First-principles data

When Si3TeO8 in C2, #5 is calculated with PBEsol, the mean first-shell distance ⟨R⟩ for the Si site is 1.625 Å.

We ran HSE06+D3 on Si8H19AlCl2N2 in P21 and found that its mean first-shell distance ⟨R⟩ for the Si site is 1.606 Å.